With r²SCAN, with a core hole, we obtain for tetragonal ordered MnCoNiSn₀.₅Ge₀.₅ (P-4m2, #115) (element: Ni) an average Ni 2p3/2 binding energy (core-hole method) of 852.94 eV and a maximum Ni 2p3/2 BE difference between sites of 0.00 eV.